Computed values

Sc₅CuSe₆S₂ in R3m, No. 160, under biaxial strain of -0.5% in the (0001) plane by HSE06 => unit-cell edge length a 7.708 Å, unit-cell edge length c 19.14 Å, crystal density 4.180 g/cm^3, mean distance to the closest neighbouring atom 2.505 Å, shortest center-to-vertex distance in the Sc coordination polyhedron 2.459 Å, d_max from Sc to its first coordination shell 2.745 Å